DFT results

Crystal & Space group & Case & Theory & Remark & Surface energy γ [J m-2] & experiment \\
\hline
Ag2BiBr2F3 & P-1 & (001) surface & r2SCAN & perhaps lowered by a distortion & 0.16 & - \\
(211) tetragonal RuIr$_{2}$Sn$_{7}$ surface & I4/mmm, tetragonal & - & r2SCAN & - & 0.90 & - \\
OsPd8Au3Sn12 & P2/m & (011) surface & r2SCAN & - & 0.90 & - \\
(001) tetragonal Nb$_{2}$VO$_{3}$ surface & P4/mmm, tetragonal & - & r2SCAN & - & 1.84 & - \\
Fe4B & P-421c & (111) surface & r2SCAN & - & 2.41 & - \\
YPd2Cu6Au4 & Immm & (011) surface & r2SCAN & - & 1.27 & - \\
(0001) trigonal NbMoC surface & P3m1, trigonal & - & r2SCAN & - & 2.66 & - \\
(101) tetragonal Ir$_{4}$BeB$_{3}$ surface & I4/mcm, tetragonal & - & PBEsol & - & 1.86 & - \\
(0001) rhombohedral Sr$_{3}$Ru$_{2}$O$_{9}$ surface & R$\bar{3}$m, rhombohedral & - & r2SCAN & - & 0.63 & - \\
(001) tetragonal Ba$_{2}$Sc$_{8}$Ir$_{5}$Cu$_{3}$ surface & I4/mmm, tetragonal & - & r2SCAN & - & 0.21 & - \\
(211) cubic Ta$_{3}$Co$_{3}$Sb$_{4}$ surface & I$\bar{4}$3d, cubic & without spin polarization & r2SCAN+rVV10 & may be polar & 1.60 & - \\
(010) orthorhombic SiO$_{2}$ surface & P2$_{1}$2$_{1}$2$_{1}$, orthorhombic & - & r2SCAN & - & 2.00 & SiO2 (amorphous): mean surface energy 0.259 J/m² (296 K, surface enthalpy, dried precipitated silica gel, heat of solution calorimetry) \\
(011) monoclinic SrSbO$_{3}$ surface & P2$_{1}$/c, monoclinic & - & r2SCAN & may be polar & 0.73 & - \\
(211) cubic BaSr$_{3}$Ti$_{4}$O$_{12}$ surface & Im$\bar{3}$m, cubic & - & r2SCAN+rVV10 & - & 1.40 & - \\
(110) tetragonal Ca$_{2}$PbSnTe$_{4}$ surface & P4/mmm, tetragonal & - & r2SCAN+rVV10 & - & 0.54 & - \\
(100) monoclinic Ba$_{3}$Ge$_{2}$S$_{2}$ surface & P2/c, monoclinic & - & r2SCAN & may be polar & 0.48 & - \\
(001) tetragonal BaW$_{4}$N$_{5}$ surface & P4/mmm, tetragonal & - & r2SCAN+rVV10 & - & 1.37 & - \\
Ba2AlTaO6 & Fm-3m & (210) surface & r2SCAN & - & 1.35 & - \\
(10$\bar{1}$) monoclinic ZrAs$_{2}$O$_{7}$ surface & P2$_{1}$, monoclinic & - & r2SCAN & - & 0.86 & - \\
(2$\bar{1}$$\bar{1}$3) rhombohedral Al$_{3}$RhO$_{6}$ surface & R3, rhombohedral & - & r2SCAN & may be polar & 2.11 & - \\
orthorhombic Sm$_{2}$O$_{2}$(CO$_{3}$) & Cmcm, orthorhombic & (310) slab & r2SCAN & - & 0.85 & - \\
Rb4AsBr3 & P21 & (010) surface & r2SCAN+rVV10 & - & 0.19 & - \\
Ba3BN3 & P4/mmm & (100) surface & r2SCAN & - & 0.50 & - \\
(010) monoclinic Cs$_{2}$Ge$_{2}$SiO$_{7}$ surface & Cc, monoclinic & - & r2SCAN+rVV10 & - & 0.37 & - \\
Ta13VB4C12 & P-3m1 & (10-19) surface & r2SCAN & - & 1.84 & - \\
(0001) trigonal Pt$_{7}$IrO$_{15}$F surface & P3$_{1}$, trigonal & - & r2SCAN & - & 1.39 & - \\
(110) monoclinic Al$_{2}$S$_{3}$ surface & Cc, monoclinic & - & r2SCAN & may be polar & 0.55 & - \\
(11$\bar{2}$3) rhombohedral Sc$_{2}$HfTaOs$_{4}$ surface & R$\bar{3}$m, rhombohedral & - & r2SCAN & - & 3.04 & - \\
(31$\bar{1}$) monoclinic V$_{2}$Mo$_{2}$C$_{3}$ surface & C2/m, monoclinic & - & r2SCAN & - & 1.77 & - \\
4H-ZnS & P63mc & (21-30) surface & r2SCAN & - & 0.56 & - \\
(010) monoclinic ZnGa$_{2}$SnN$_{4}$ surface & Pc, monoclinic & - & r2SCAN & - & 1.43 & - \\
(221) cubic Sr(NO$_{3}$)$_{2}$ surface & Pa$\bar{3}$, cubic & - & r2SCAN & - & 0.33 & - \\